First-principles data

Within LDA, La-substituted m-phase Hf₀.₅Zr₀.₅O₂ (P21/c) with a La cation fraction of 6.25% and a compensating O-vacancy fraction of 1.56% (in-plane cell vectors of the polar phase's (001) plane scaled by -2% biaxial strain, own orientation of lowest energy, one special quasi-random Hf₁₅Zr₁₅La₂O₆₃ cell) (remark: not checked against measurements) is found to have a shortest edge of the pseudocubic cell of 4.922 Å, a middle edge of the pseudocubic cell of 5.121 Å and a longest edge of the pseudocubic cell of 5.311 Å.
Within DLPNO-CCSD(T)/CBS//B3LYP-D4 plus ωB97M-V/SMD solvation, the aqueous reaction of [In(OH)₃-NH₂]⁻, a cluster representing InN in basic solution, with OH⁻ to cleave the In-N bond (hydrolysis reaction, 3 additional explicit waters, etchant concentration 1 mol/L) (remark: this method missed its lab check; continuum solvation is poor at so high a charge; the metal has fewer neighbors than in many solids, so may react far more easily than its film; the metal may hold too few waters; ωB97M-V's barriers on metals are below measured ones) is found to have a Gibbs energy barrier at 25 °C (largest rise from the reactants or any minimum reached first) of 20.2 kJ/mol and a log10 of the Eyring rate per bond in s⁻¹ (25 °C, 1 mol/L of etchant) of 9.3.
The reaction CuI* + PMe3(g) → CuI(PMe3)* at the added Cu atom (originally bonded to 3 Cu) on Cu(111) with an adatom (1.37 nm² surface cell) was studied in RPBE//r2SCAN+rVV10 (remark: not checked against measurements), where its reaction energy of the ligand's uptake equals -1.01 eV.
CH₃CHCH on Ni/Si-terminated NiSi(111) was studied in r2SCAN+rVV10//rev-vdW-DF2 (remark: the same calculation in rev-vdW-DF2 missed its lab check), where its formation energy (against CH4(g) and H2(g)) equals 1.50 eV.
Pb-doped polar orthorhombic ZrO₂ (Pca2₁) with Pb on 6.25% of cation sites and charge-compensating vacancies on 3.12% of O sites (zero external stress, random alloy modelled by one Zr₃₀Pb₂O₆₂ SQS) was studied in r²SCAN (remark: not checked against measurements), where its mean optical permittivity equals 5.13.
the (11-20)-oriented 180° domain wall in GaN with the wurtzite structure ({11-20} inversion domain boundary, biaxially strained by +1% in the plane normal to [0001]) was studied in PBEsol (remark: not checked against measurements), where its wall energy equals 348.5 mJ/m², its barrier for the whole wall to move one step equals 282.0 mJ/m² and its change in polarization across the wall equals 260.1 μC/cm².
pseudomorphic Ni on Pd(111) was studied in RPBE (remark: the same calculation in r2SCAN+rVV10 missed its lab check on wetting; the slab's magnetism may be an artefact), where its energy per atom to add monolayer 1 from the unstrained bulk metal (negative if it wets) equals 0.44 eV, its energy per atom to add monolayer 2 from the unstrained bulk metal equals 0.13 eV, its energy per atom to add monolayer 3 from the unstrained bulk metal equals 0.28 eV, its change in surface energy from the first monolayer, against the bulk metal equals 1.03 J/m², its binding energy per atom of the first monolayer against free atoms (positive if bound) equals 3.69 eV and its energy per atom to bury the first monolayer under the substrate's top layer equals -0.44 eV.
Within r2SCAN+rVV10, the reaction SiH4(g) + NH2* → NH(SiH3)* + H2(g) (exchange with a surface group; the molecule's Si atom gives one of its own H atoms to the leaving group, and takes the surface's) at a surface Al atom on H-passivated AlN(0001), except at the reaction site (H coverage of 3/4 monolayer, adjacent Al-H group, surface supercell of 1.00 nm²) (remark: not checked against measurements; the surface rearranged as it relaxed) is found to have a reaction energy (from the separated reactants to the separated products) of -0.47 eV.
Within B2GP-PLYP-D3(BJ)//ωB97X-D3(BJ), the loss of Cl⁻ from ZrCl₂(OH)₂ on gas-phase electron attachment to leave neutral ZrCl(OH)₂ (remark: not checked against measurements) is found to have a thermochemical threshold energy at 0 K of 1.57 eV.
The reaction Br* + H* → HBr(g) (recombinative desorption) at two neighbouring rebonded atoms at a step's foot (Si-Br and Ge-H) on otherwise clean Si(001)-2×1 with rebonded SB steps (4.73 nm² cell) was studied in rev-vdW-DF2//r2SCAN+rVV10 (remark: not checked against measurements; a structure isn't fully relaxed; the steps were kept buckled, though a level form with spins is lower in some methods), where its reaction energy (to the separated products) equals 2.33 eV.
Within r2SCAN on r2SCAN+rVV10 geometries, a C atom (in C12H30HfN3; bonded to 2 H, N, C and Hf) of the adsorbed product of the step O-H* + Hf(NEt2)4 → O-Hf(NEt2)3* + HNEt2 on OH-terminated m-HfO₂(-111) (terminal OH: 2.3 nm⁻², bridging OH: 2.3 nm⁻²) (adsorbed at an areal density of 0.76/nm²) (remark: the product may have lower forms) is found to have a Bader charge of C (ground state) of 0.24 e, a Bader charge of C (with the core hole, counting its charge) of -0.83 e and an adsorbate's gain of Bader electrons with the core hole (which overstates the charge transfer) of 0.18.
the gas-phase electron-impact dissociative ionization e + Ru(CO)₃ → Ru(CO)₂⁺ + CO + 2e was studied in ωB97M-V//ωB97X-D3(BJ) (remark: not checked against measurements; unsure, as CCSD(T) disagrees), where its thermochemical threshold energy at 0 K equals 8.74 eV.